DFT results

We ran PBEsol+DMFT on LaMn$_{2}$Si$_{2}$N in Cmmm, No. 65 (+0.5% uniaxial strain along [100]) and found that its largest lasting moment of a d shell in the paramagnet is 2.060 μB and its largest instantaneous moment of a d shell is 2.629 μB.
We ran HSE06 on W4Ag in I4/m and found that its density of states within about 0.2 eV of the Fermi level is 0.555 states/eV per atom, its shear modulus (Hill average) is 81.60 GPa, its Young's modulus (Hill average) is 222.3 GPa, its elastic constant C11 is 382.6 GPa, its elastic constant C12 is 177.7 GPa and its elastic constant C13 is 226.8 GPa.